First-principles data

Cs2CuSc3Se6 (P321, #150) / r2SCAN+rVV10 / net moment: 0.00 μB per atom
Zr25Te48 (P-31m, #162) / DFT (r2SCAN) / net moment: 0.00 μB per atom